Computed values

* amorphous HfO$_2$ bearing 6.7 OH groups per square nanometer, surface Hf atom (bonded to 6 O, and to F of the adsorbate; 3.3 Å below the adsorbate-free surface's top heavy atom) beside intact adsorbed SiMe3F, areal coverage of 0.84 per square nanometer: PBEsol ΔSCF on r²SCAN+rVV10 geometries (remark: its lab check passed, but had no case like this; one small patch, and a learned potential made the glass; its calibration, in a metal, may not carry over; less sure for a transition metal in a compound) Hf 4f7/2 BE (vs. E$_{vac}$ of the adsorbate-free surface, one-point calibration to experiment) 20.49 eV